At the r²SCAN level, a (11-20) slab of MgMnMo2N4 (P-3m1, No. 164) (5.7-Å-thick slab) shows a net moment of 0.34 μB per atom. According to DFT-LDA, a sheet of ScSbSTe2 (R3m) (2 layers) has a density of states at the Fermi level of 0.258 states/eV per atom. At the GGA-PBE level, a v_N^0 center (site 4 of 8) in SnGe3Si2N8 (Pm, No. 6) (28-atom host supercell, chemical potentials taken from the elemental phases) (remark: doubtful: it includes the strain energy of another functional's geometry) shows a defect formation energy of 1.03 eV. According to DFT-LDA, a (11-20) slab of Cd2SeTe (P3m1, No. 156) (4.4-Å-thick slab) has a mean distance to the nearest neighbour of 2.573 Å, a distance between the film's outermost nuclei of 2.933 Å and a shortest distance between two atoms of 2.527 Å. At the GGA-PBEsol level, In3AlP2Sb2 (R3m, No. 160) shows a lattice constant a of 4.303 Å and a lattice constant c of 42.61 Å. At the r2SCAN+rVV10 level, Sn2PtS3Se3 (Cm, No. 8) shows a mean electron mass of 0.75 electron masses. At the GGA-PBEsol level, a neutral Ni vacancy in BaNi2P4 (I4/mmm) (28-atom cell) shows a mean outward shift of the defect site's first shell of neighbours of 0.047 Å and a largest shift of a host atom of 0.122 Å. At the r²SCAN level, NaLiNb2O6 (C2/c, No. 15) shows a volume of 13.1 Å³ per atom.